First-principles data

Within r²SCAN+rVV10, a polar Pca2_1 ZrO2(001) slab between the Ti faces of two TiN(111) electrodes shorted together (8 cation planes thick, rock-salt TiN strained to fit the film, abrupt single-domain model, polarization counted from cubic fluorite, with 1 O removed for each outermost cation at its top interface, polarized away from the top interface, planes counted from the interface that the polarization points away from) (remark: not checked against measurements) is found to have an average cation Bader charge in cation layer 1 of 1.64 e, an average cation Bader charge in cation layer 2 of 2.67 e, an average cation Bader charge in cation layer 3 of 2.68 e, an average cation Bader charge in cation layer 4 of 2.68 e, an average cation Bader charge in cation layer 5 of 2.68 e and an average cation Bader charge in cation layer 6 of 2.68 e. the short-circuited Ru(0001)/Pca2_1-ZrO2(111)/Ru(0001) heterostructure (10 cation planes thick, hcp Ru strained to fit the film, abrupt single-domain model, polarization counted from cubic fluorite, planes counted from the interface that the polarization points away from) was studied in r²SCAN+rVV10 (remark: not checked against measurements), where its average cation Bader charge in cation layer 1 equals 2.58 e, its average cation Bader charge in cation layer 2 equals 2.68 e, its average cation Bader charge in cation layer 3 equals 2.68 e, its average cation Bader charge in cation layer 4 equals 2.68 e, its average cation Bader charge in cation layer 5 equals 2.68 e and its average cation Bader charge in cation layer 6 equals 2.68 e. a metal–ferroelectric–metal stack (P4mm KNbO3 (001) film, IrAl (001) electrodes with Ir termination, short-circuited) (16 cation planes thick, ending in NbO2 below and KO above, CsCl-type IrAl strained to fit the film, abrupt single-domain model, polarized toward the top interface, reached by spontaneous reversal from the opposite polarity, planes counted from the interface that the polarization points away from) was studied in r²SCAN+rVV10 (remark: not checked against measurements; the electrode is strained by up to 6.1%), where its average cation Bader charge in cation layer 1 equals 2.58 e, its average cation Bader charge in cation layer 2 equals 0.83 e, its average cation Bader charge in cation layer 3 equals 2.85 e, its average cation Bader charge in cation layer 4 equals 0.83 e, its average cation Bader charge in cation layer 5 equals 2.85 e and its average cation Bader charge in cation layer 6 equals 0.83 e. Within r²SCAN+rVV10, the short-circuited Ru(0001)/Pca2_1-HfO2(111)/Ru(0001) heterostructure (6 cation planes thick, hcp Ru strained to fit the film, abrupt single-domain model, polarization counted from cubic fluorite, with 1/2 O removed for each outermost cation at its top interface, polarized away from the top interface, planes counted from the interface that the polarization points away from) (remark: not checked against measurements) is found to have an average cation Bader charge in cation layer 1 of 2.39 e, an average cation Bader charge in cation layer 2 of 2.66 e, an average cation Bader charge in cation layer 3 of 2.66 e, an average cation Bader charge in cation layer 4 of 2.66 e, an average cation Bader charge in cation layer 5 of 2.66 e and an average cation Bader charge in cation layer 6 of 2.51 e. a shorted capacitor of polar (Pca21) HfO2 (001) between O-ended RuO2(100) electrodes (8 cation planes thick, rutile RuO2 strained to fit the film, abrupt single-domain model, polarization counted from cubic fluorite, polarized from bottom to top, with one O moved from the film's outermost layer into the electrode at the top interface, one per 79 Å², neutral cell, planes counted from the interface that the polarization points away from) was studied in r²SCAN+rVV10 (remark: not checked against measurements; an electrode reconstructed), where its average cation Bader charge in cation layer 1 equals 2.64 e, its average cation Bader charge in cation layer 2 equals 2.66 e, its average cation Bader charge in cation layer 3 equals 2.66 e, its average cation Bader charge in cation layer 4 equals 2.66 e, its average cation Bader charge in cation layer 5 equals 2.66 e and its average cation Bader charge in cation layer 6 equals 2.65 e. a polar Pca2_1 Hf0.5Zr0.5O2(001) slab between the O faces of two RuO2(100) electrodes shorted together (8 cation planes thick, ordered alloy, rutile RuO2 strained to fit the film, abrupt single-domain model, polarization counted from cubic fluorite, with 1/2 O removed and 1/2 F added for each outermost cation at its top interface, polarized toward the top interface, planes counted from the interface that the polarization points away from) was studied in r²SCAN+rVV10 (remark: not checked against measurements; an electrode reconstructed), where its average cation Bader charge in cation layer 1 equals 2.66 e, its average cation Bader charge in cation layer 2 equals 2.67 e, its average cation Bader charge in cation layer 3 equals 2.67 e, its average cation Bader charge in cation layer 4 equals 2.67 e, its average cation Bader charge in cation layer 5 equals 2.67 e and its average cation Bader charge in cation layer 6 equals 2.67 e. Within r²SCAN+rVV10, a polar Pca2_1 Hf0.5Zr0.5O2(001) slab between the Ti faces of two TiN(111) electrodes shorted together (8 cation planes thick, ordered alloy, rock-salt TiN strained to fit the film, abrupt single-domain model, polarization counted from cubic fluorite, with V in place of all the outermost cations and 1/2 O added for each outermost cation at its top interface, polarized away from the top interface, planes counted from the interface that the polarization points away from) (remark: not checked against measurements; some inner layers became distorted) is found to have an average cation Bader charge in cation layer 1 of 1.76 e, an average cation Bader charge in cation layer 2 of 2.68 e, an average cation Bader charge in cation layer 3 of 2.67 e, an average cation Bader charge in cation layer 4 of 2.67 e, an average cation Bader charge in cation layer 5 of 2.67 e and an average cation Bader charge in cation layer 6 of 2.65 e. Within r²SCAN+rVV10, a polar Pca2_1 ZrO2(001) slab between the Ti faces of two TiC(111) electrodes shorted together (8 cation layers thick, rock-salt TiC strained to match the film, abrupt interfaces, single domain, polarization referenced to cubic fluorite, layers numbered from the interface the polarization points away from) (remark: not checked against measurements; the film became distorted at an interface) is found to have an average cation Bader charge in cation layer 1 of 2.24 e, an average cation Bader charge in cation layer 2 of 2.67 e, an average cation Bader charge in cation layer 3 of 2.68 e, an average cation Bader charge in cation layer 4 of 2.68 e, an average cation Bader charge in cation layer 5 of 2.68 e and an average cation Bader charge in cation layer 6 of 2.64 e. Within r²SCAN+rVV10, (0001)-oriented wurtzite ZnO between short-circuited carbon-terminated TaC(111) electrodes (film thickness 8 cation planes, misfit strain taken up by rock-salt TaC, sharp interfaces, no domain walls, P directed away from the interface at plane 1) (remark: not checked against measurements) is found to have an average cation Bader charge in cation layer 1 of 1.29 e, an average cation Bader charge in cation layer 2 of 1.25 e, an average cation Bader charge in cation layer 3 of 1.26 e, an average cation Bader charge in cation layer 4 of 1.26 e, an average cation Bader charge in cation layer 5 of 1.26 e and an average cation Bader charge in cation layer 6 of 1.26 e. (0001)-oriented wurtzite Al0.86Sc0.14N between short-circuited tantalum-terminated TaN(111) electrodes (8-cation-layer monodomain film, minority cations ordered in zigzag chains, sharp interfaces, NaCl-type TaN electrodes strained to the film lattice, layer index increasing in the direction of the polarization) was studied in r²SCAN+rVV10 (remark: not checked against measurements; an electrode reconstructed), where its average cation Bader charge in cation layer 1 equals 2.32 e, its average cation Bader charge in cation layer 2 equals 2.32 e, its average cation Bader charge in cation layer 3 equals 2.32 e, its average cation Bader charge in cation layer 4 equals 2.32 e, its average cation Bader charge in cation layer 5 equals 2.32 e and its average cation Bader charge in cation layer 6 equals 2.32 e. a wurtzite AlN(0001) capacitor with short-circuited Nb(111) electrodes (8 cation planes thick, bcc Nb strained to fit the film, abrupt single-domain model, planes counted from the interface that the polarization points away from) was studied in r²SCAN+rVV10 (remark: not checked against measurements; an electrode reconstructed), where its average cation Bader charge in cation layer 1 equals 2.38 e, its average cation Bader charge in cation layer 2 equals 2.40 e, its average cation Bader charge in cation layer 3 equals 2.40 e, its average cation Bader charge in cation layer 4 equals 2.40 e, its average cation Bader charge in cation layer 5 equals 2.40 e and its average cation Bader charge in cation layer 6 equals 2.40 e. Within r²SCAN+rVV10, a wurtzite Al0.67Sc0.33N(0001) capacitor with short-circuited W(110) electrodes (8 cation planes thick, ordered alloy with zigzag chains of the rarer cation, bcc W strained to fit the film, abrupt single-domain model, with 1/3 N added for each outermost cation at its top interface, polarized toward the top interface, planes counted from the interface that the polarization points away from) (remark: not checked against measurements) is found to have an average cation Bader charge in cation layer 1 of 2.18 e, an average cation Bader charge in cation layer 2 of 2.22 e, an average cation Bader charge in cation layer 3 of 2.22 e, an average cation Bader charge in cation layer 4 of 2.22 e, an average cation Bader charge in cation layer 5 of 2.22 e and an average cation Bader charge in cation layer 6 of 2.22 e.